DFT results

Crystal	Space group	Method	Remark	Electron band mass [m_0]
ZrAgGa	F-43m	r2SCAN meta-GGA	doubtful: the gap is so narrow that the bands may be inverted	0.13
Ga₃PAsSb	Cm	r2SCAN meta-GGA	-	0.06
CsTiO₆Br	P312	r2SCAN meta-GGA	-	0.79
LiSbAs₂	I-42d	DFT (PBEsol)	-	0.45
Zn2AsBr	I-42d	rev-vdW-DF2	-	0.10
Mg2Zn4SeS4Te	P3	HSE06 hybrid DFT	-	0.19
Sn₃Pt₂S₈Se₂	P3m1	HSE06+D3(BJ)	-	0.46
Mg₂ZrS₂O₂	Cm	r2SCAN+D3(BJ)-ATM	-	1.52